Simulation summary

Crystal  Space group  System  Functional  Remark  Result
TiRuCu  I4mm  -  r2SCAN-L  -  density of electronic states g(E) within roughly 0.2 eV on either side of the Fermi level 0.903 states/eV per atom; Fermi velocity averaged over the Fermi surface 2.375 10⁵ m/s
CdTlAs$_{3}$O$_{6}$  R3  -  PBEsol  -  G$_{Hill}$ 10.59 GPa; Hill Young's modulus E$_{H}$ 27.84 GPa; elastic stiffness constant C$_{11}$ 36.72 GPa; elastic stiffness constant C$_{12}$ 19.91 GPa; elastic stiffness constant C$_{13}$ 17.40 GPa
NiAs-type SnCu  -  -  HSE06  without LO-TO splitting  highest optical phonon frequency at Γ 226 cm⁻¹
Cs$_{2}$NiF$_{5}$  P4/mmm  -  MACE-MPA-0+D3(BJ) (machine-learned potential)  doubtful: it relaxed to a cell whose proportions differ from the given one's by over 8%  bulk modulus B 25 GPa
TiAgB  Cmcm  +2.4% biaxial strain in the (100) plane, other dimensions held  MACE-MPA-0 (machine-learned potential)  -  lowest ω$_{opt}$(Γ) (< 0 if imaginary) 94.62 cm⁻¹
FeCo2In3Ga  C2/m  -  r2SCAN  doubtful  mean In–neighbor distance (6 nearest neighbors) 2.664 Å; mean Ga–neighbor distance (6 nearest neighbors) 2.639 Å
ScAgZnAl  F$\bar{4}$3m  +2% biaxial strain in the (001) plane  HSE06  -  theoretical band gap E$_{g}$ 0.00 eV
KLiZnTe$_{2}$  I$\bar{4}$m2  -  LDA  -  atomic volume 26.1 Å3/atom